DFT results

With transition-state theory on optB88-vdW//r2SCAN+rVV10, we obtain for the reaction [C4H7O2]* + HfCl4 → Cl* + [C4H7O2]HfCl3* at a full inhibitor layer of butanoic acid (bound by nPrCOOH + OH* → C4H7O2* + H2O; 5.0 per nm²) on amorphous HfO$_2$ with 6.7 OH/nm² (1.19 nm² surface unit cell, gas-phase pressure of 10 Pa) (remark: not checked against measurements; a higher saddle may lie on the way; an unconfirmed saddle; in the adsorbed product the ligand only bridges to the surface; one patch of a glass that a learned potential made; the product can fall back, so it assumes a further step that takes 1 s; with estimated vibrations) a log₁₀ of the net reaction rate per surface site (s⁻¹) at 150 °C, side reactions ignored of -11.8, a log₁₀ of the net reaction rate per surface site (s⁻¹) at 250 °C, side reactions ignored of -12.2 and a log₁₀ of the net reaction rate per surface site (s⁻¹) at 350 °C, side reactions ignored of -12.3.